Simulation summary

diffusion of the pair of substitutional Al and a vacancy on Ti sites along the Σ3 (112)[1-10] symmetric tilt grain boundary in rock-salt TiN / RPBE (remark: not checked against measurements) / migration energy barrier in the [1-10] direction 2.03 eV / migration energy barrier in the [11-1] direction 3.84 eV / lowest-direction migration energy relative to bulk -1.45 eV / migration barrier in the easiest direction minus the bulk's, plus the segregation energy -1.90 eV
native copper oxide, modeled as Cu2O(100) with 5.6 bridging OH groups per nm², versus amorphous SiO2 with 4.1 OH groups per nm², initial uptake of RuO4 with no inhibitor, at 10 Pa precursor / transition-state theory on r2SCAN+rVV10 (no better than guessing on published processes) (remark: this method missed its lab check on sticking probabilities; first steps on ideal surfaces, not a film's selectivity; one patch of a glass that a learned potential made; the limits are for a further step that takes 1 s or no time; the slab has a lower form; this approach missed its lab check on selectivity; uptake on oxidised Cu may be too high) / lower limit of the base-10 logarithm of the rate of uptake on oxidised Cu relative to that on SiO2 at 150 °C 11.3 / lower limit of the base-10 logarithm of the rate of uptake on oxidised Cu relative to that on SiO2 at 250 °C 10.0 / lower limit of the base-10 logarithm of the rate of uptake on oxidised Cu relative to that on SiO2 at 350 °C 9.1 / upper bound on log10(r_ox-Cu/r_SiO2) at 150 °C 23.4 / upper bound on log10(r_ox-Cu/r_SiO2) at 250 °C 22.0 / upper bound on log10(r_ox-Cu/r_SiO2) at 350 °C 21.1
gas-phase reaction TiCl3(NMe2) → TiCl3 + NMe2 / ωB97M-V//PBE0-D3(BJ) (remark: not checked against measurements; unsure, as CCSD(T) disagrees) / DH_298 (bond dissociation enthalpy) 280.7 kJ mol⁻¹ / reaction free energy at 298 K and 1 bar 227 kJ mol⁻¹ / reaction free energy at 500 K and 1 bar 191 kJ mol⁻¹ / reaction free energy at 700 K and 1 bar 155 kJ mol⁻¹
gaseous MoCl3(OiPr)⁻, quartet, anion of: trichloro(isopropoxo)molybdenum / ωB97X-D3(BJ) / minimum Mo–Cl distance between central atom and ligand 2.327 Å / maximum Mo–Cl distance (central atom to ligand) 2.405 Å / r(Mo-O) 1.897 Å / narrowest Cl–Mo–Cl angle 97 ° / widest Cl–Mo–Cl angle 148 ° / smallest Cl–Mo–O bond angle 96 °